{"compound": "monoclinic Al3B5N5P3", "space_group": "Cm", "method": "PET-MAD-S 1.6+D3(BJ) (machine-learned potential)", "remark": "without LO-TO splitting", "highest optical phonon frequency at Γ [1/cm]": 1336}
{"compound": "rhombohedral cobalt monosilicide", "space_group": "R-3m", "method": "WC", "volume per atom [A^3/atom]": 10.6}
{"compound": "Ba3Al4", "space_group": "Immm", "method": "GGA-PBEsol", "remark": "without LO-TO splitting", "highest optical phonon frequency at Γ [1/cm]": 312}
{"compound": "monoclinic Pt2ZrS6", "space_group": "C2/m", "method": "rVV10", "remark": "without LO-TO splitting", "highest optical phonon frequency at Γ [1/cm]": 327}
{"compound": "triclinic Li4TeO5", "space_group": "P-1", "system": "F_O (site 5 of 5), substitution level 1/20", "method": "HSE", "ΔE_sub [eV]": -0.16}
{"compound": "rhombohedral AlCr3Mn2S8", "space_group": "R-3m", "system": "neutral Al_Mn, periodic cell with 28 atoms", "method": "HSE", "calculated widest band gap in the vicinity of the Fermi level [eV]": 1.632, "calculated gap between the highest occupied and lowest unoccupied levels [eV]": 0.000, "total spin magnetic moment of the cell [μ_B]": 4, "maximum local spin moment [μ_B]": 4.418}
{"compound": "monoclinic SnIn7Pt4Rh2", "space_group": "Pm", "method": "HSE", "volume per atom [A^3/atom]": 20.8}
{"compound": "orthorhombic CZGS", "space_group": "Fmm2", "method": "r²SCAN", "a [Å]": 7.467, "unit-cell edge length b [Å]": 7.468, "lattice constant c [Å]": 10.62, "mass density [g/cc]": 4.411, "average nearest-neighbor distance ⟨d_NN⟩ [Å]": 2.273, "average nearest-neighbor distance around Ge (CN = 4) [Å]": 2.255, "observed": "Cu2ZnGeS4 (orthorhombic wurtz-stannite, Pmn21): density 4.35 g/cm³ (calculated from X-ray cell)"}
{"compound": "tetragonal GaRu2Sc3", "space_group": "P4/mmm", "method": "GGA-PBEsol", "remark": "without LO-TO splitting", "highest optical phonon frequency at Γ [1/cm]": 317}
{"compound": "tetragonal Co4LaCaP4", "space_group": "P4/mmm", "system": "(101)-oriented surface, thickness t = 3.5 Å", "method": "r²SCAN", "magnetic moment [μB/atom]": 0.33}
{"compound": "GdMnSi", "space_group": "P4/nmm", "method": "GGA-PBEsol", "a [Å]": 3.904, "lattice constant c [Å]": 7.059, "observed": "a = 4.009, c = 7.183 Å (PbFCl type)"}
{"compound": "tetragonal ordered MgGa4.5Al0.5", "space_group": "P4/mmm", "system": "Zn_Ga (site 1 of 4), substitution level 1/18", "method": "GAM", "ΔE_sub [eV]": 0.29}
{"compound": "Ir2CuPd", "space_group": "F222", "method": "HSE", "calculated bandgap energy [eV]": 0.00}
{"compound": "tetragonal Ni4Co3Mo", "space_group": "I4/mmm", "system": "(100)-oriented surface, thickness t = 5.2 Å", "method": "GGA-PBEsol", "electron work function [eV]": 4.79}
{"compound": "tetragonal perovskite potassium niobium oxide", "method": "HSE", "calculated widest band gap in the vicinity of the Fermi level [eV]": 2.880, "calculated gap between the highest occupied and lowest unoccupied levels [eV]": 2.880}
{"compound": "orthorhombic Sn7CdO8", "space_group": "Pmm2", "system": "two-dimensional crystal, thickness 1 layer", "method": "r²SCAN+rVV10", "formation energy per atom [eV atom⁻¹]": -1.24}